Gd₂Mn₂Si₅Ge [No. 38] by PET-OMat-S (machine-learned potential) -> bulk modulus 107 GPa
Mg₂Zn₂S₃Te [No. 160] by SevenNet-l3i5 (machine-learned potential) -> bulk modulus 51 GPa